Simulation summary

A surface Mo atom (bonded to O and 10 Mo, and to S of the adsorbate; 1.1 Å below the adsorbate-free surface's top heavy atom) beside reacted BuSH (split into C4H9S (on Mo) and H (on Mo)) on p(2×1)-O/Mo(110) (0.5 ML, threefold hollow) (surface concentration Γ = 0.89 nm⁻²) was studied in r2SCAN ΔSCF on r2SCAN+rVV10 geometries (remark: its lab check passed, but had no case like this; other products may be lower), where its molybdenum 3d5/2 electron binding energy below the Fermi level after calibration against a single experimental peak equals 228.12 eV, its ΔE_B(Mo 3d5/2) relative to the substrate line equals 0.22 eV, its initial-state term of ΔE_B(Mo 3d5/2) relative to the substrate line equals 0.33 eV and its Mo 3d5/2 final-state shift vs. the substrate line equals -0.11 eV.